Simulation summary

Q: What does r2SCAN+rVV10 give for bare 2×1-reconstructed diamond(100), dimers symmetric, following fluorine adsorption to 4.0 × 10¹⁴ cm⁻² (1.01 nm² slab cell) (remark: r2SCAN+rVV10's magnetism here may be an artefact; this method missed its lab check on level shifts)?
A: The E_vac(modified) − E_vac(unmodified), each relative to the potential deep in the slab is 0.54 eV.

Q: What does optB88-vdW//rev-vdW-DF2 give for the reaction Rh(CH3CH(CH2)CH3)F3* → Rh(CH3CH(CH2)CH3)F2* + F* on Al/Rh-terminated RhAl(110) (remark: the same calculation in rev-vdW-DF2 missed its lab check)?
A: The forward barrier E_a,fwd, referenced to the adsorbed reactant is 0.35 eV.

Task: estimate the HISS result for a Si dangling bond (backed by three Si) with added SH near the interface of HfO2 on Si(001) (0.6 Å into the Si from interface 1, the upper (001) face of Si against HfO2) (remark: one site in one model; the site was built around H, so may be tight; a lower structure may be missing; not checked against measurements).
Answer: E_bind (>0 = bound) relative to free SH•, charge 0 before and after 2.19 eV, binding energy (positive if bound) relative to a free SH radical (Fermi level at mid-gap of Si) 2.19 eV and binding energy (positive if bound) relative to a free SH radical (Fermi level at the CBM of Si) 1.97 eV

Q: What does transition-state theory on PBEsol with r2SCAN+rVV10's prefactor give for a single Nb adatom on two layers of pseudomorphic Nb on Mo(110) (remark: not checked against measurements; functionals disagree on its spin; the added element's arrangement is assumed)?
A: The k_hop per path along the easiest direction (T = 25 °C) is 1.2e+09 s⁻¹, the k_hop per path along the easiest direction (T = 100 °C) is 5.2e+09 s⁻¹, the k_hop per path along the easiest direction (T = 250 °C) is 2.8e+10 s⁻¹ and the k_hop per path along the easiest direction (T = 400 °C) is 7.1e+10 s⁻¹.

Task: estimate the r2SCAN+rVV10 result for polar orthorhombic (Pca21) ZrO2 with La on 6.25% of the cation sites, Ge on 3.12% of the cation sites and compensating vacancies on 1.56% of the O sites (stress-free, one quasi-random Zr29La2GeO63 cell, single domain, axis 1 the long one and 3 along the polarization as counted from fluorite) (remark: not checked against measurements).
Answer: second-order elastic constant C11 330 GPa, second-order elastic constant C22 370 GPa, second-order elastic constant C33 372 GPa, second-order elastic constant C23 131 GPa, second-order elastic constant C13 116 GPa and second-order elastic constant C12 133 GPa

Task: estimate the r²SCAN result for a Ti atom occupying a Hf lattice site in zircon-type HfSiO₄ (most stable configuration of each charge state) (remark: not checked against measurements).
Answer: algebraically smallest eigenvalue of P_ij, the elastic dipole tensor, in the 0 charge state (positive if the crystal expands) -9.6 eV, intermediate eigenvalue of the elastic dipole tensor in charge state 0 (positive for lattice expansion) -9.6 eV and maximum eigenvalue of the elastic dipole tensor P_ij for q = 0 (positive = expansive) -8.0 eV

Q: What does GGA-PBEsol give for interstitial Na diffusion in rutile GeO₂ (P4₂/mnm, No. 136) (path: the lowest for long-range travel along one line, charge +1) (remark: not checked against measurements)?
A: The ΔP_min, lowest principal value of the transition-state elastic dipole tensor less the orientational average of the ground-state one (P > 0 for expansion) is -0.9 eV, the intermediate principal value of the saddle-point elastic dipole tensor relative to the orientation-averaged ground state (positive = expansive) is 1.5 eV and the max. principal value of the migration dipole tensor, transition state minus orientational average of the ground state (> 0 for expansion) is 1.5 eV.

Task: estimate the r2SCAN+rVV10 result for AsH3 adsorbed on bare Ge(100), with buckled dimers (p(2×2)) (coverage 0.78 per nm², intact) (remark: this method missed its lab check; at best metastable, as a reacted form is lower in r2SCAN+rVV10).
Answer: adsorption energy E_ads (negative = exothermic) -0.82 eV

Task: estimate the r2SCAN-D4/SMD//B3LYP-D4 result for the Ge(GeH₃)₂(OH)-SiH₃ + CH3C(O)OOH reaction in water (Ge-Si bond oxidation, cluster model of SiGe) (3 additional explicit water molecules, 1 M etchant, stepwise oxidation) (remark: this method missed its lab check; the vibrations don't confirm a saddle; ωB97M-V's barriers for Ge and SiGe are far above those from measured etch rates).
Answer: maximum Gibbs energy rise from the reactants or any minimum to a later transition state at 25 °C 68.7 kJ/mol and decadic logarithm of the Eyring–Polanyi rate per bond in s⁻¹ at 25 °C with etchant at 1 mol dm⁻³ 0.8

Q: What does r2SCAN + T-matrix and Boltzmann transport give for an As atom occupying a Hf lattice site in monoclinic HfO₂ (P2₁/c, No. 14) (q = -1, defect density 1×10²⁰ cm⁻³, without phonon-carrier scattering, orientational average) (remark: this method missed its lab check on dopants that give free carriers; the defect's scattering is probably a little low; the host's anharmonic force constants fit less well than usual)?
A: The reduction in lattice thermal conductivity at room temperature is 11 % and the 300 K thermal resistivity rise due to defects is 9.0 m K/kW.

Task: estimate the r²SCAN result for an O atom (bonded to 2 In and 2 Zn; 2.76 Å from the defect) at interstitial H (charge -1; as a hydroxyl; nearest metals In at 2.5 Å, Zn at 2.7 Å, In at 2.7 Å, In at 2.8 Å and Zn at 3.1 Å) in amorphous In-Ga-Zn-O (In:Ga:Zn = 3:1:1) (remark: such values missed their lab check; a learned potential made the glass; it may ionize in a larger cell; metals trap two of the electrons, and in HSE06 such forms are almost never as stable as charge +1).
Answer: ¹⁷O C_Q 1.87 MHz and EFG tensor asymmetry 0.83

Q: What does r²SCAN give for H_i point defect near the interface of a-Al₂O₃ on a-In₃GaZn₂O₈ (distance to interface 1 = 2.8 Å, in a-In₃GaZn₂O₈, CN(O) = 1 at q = +1, CN(In) = 1 and CN(Zn) = 1 at q = -1) (remark: one site in one model; shallow levels aren't counted; its depth differs with its charge)?
A: The charge state stable throughout the band gap of amorphous In₃GaZn₂O₈ is 1 e.

Task: estimate the r2SCAN + Boltzmann transport result for Ru adatom on bcc W(100), one per surface cell (surface cell area 161 Å²) (remark: this method missed its lab check; the bare face reconstructs in this cell).
Answer: non-specularity 1 − p of electron scattering (0 if specular) 0.655, thickness-normalized surface resistivity contribution, Δρ·t per surface, thick film 12.75 μΩ cm nm, diffuse surface scattering cross section per defect 36.8 Å² and Δ(ρd) at 1 defect/nm², relative to the clean surface 7.15 μΩ cm nm

Q: What does RPBE//rev-vdW-DF2 give for CF₂CO(a) → CF₂(a) + CO(a) on the iridium (211) surface (remark: the top lies below the separated reactants or products)?
A: The forward barrier E_a,fwd, referenced to the adsorbed reactant is -0.42 eV and the transition-state energy referenced to the vapour-phase reactant is -2.54 eV.

Q: What does ωB97M-V//r2SCAN+rVV10 give for the reaction Zn* + F* + HCl(g) → ZnCl* + HF(g) at a top Zn atom (originally bonded to 5 F) on (110) ZnF₂ (1.65 nm² slab cell) (remark: not checked against measurements)?
A: The reaction energy for uptake of the ligand is -0.29 eV.

Task: estimate the CCSD(T)//ωB97X-D3(BJ) result for dissociative ionization of gaseous TaO by electron impact to give Ta + O⁺ + 2 e⁻ (remark: not checked against measurements; some of this molecule's thresholds have a large triples correction; includes a large, rough spin-orbit shift; an atom's spin-orbit lowering may be too small).
Answer: thermodynamic energy threshold E_thr at 0 K 21.49 eV